DFT results

Ca₂Mg₅Ag₃ (space group #36); r²SCAN; number of electrons in occupied 4d states per Ag atom: 9.9; Ag 4d-band center vs. EF (occupied states): -5.32 eV
Sc₄Ir₂Cu (space group #166); r²SCAN; ρλ product along the least favorable axis: 14.6 ×10⁻¹⁶ Ω m²
Ca₂ScVO₆ (space group #14); r²SCAN; ΔE(VB1–VB2): 0.00 eV
Y3RhPt2In2Sn (space group Amm2); r²SCAN; atomic volume: 21.4 A^3/atom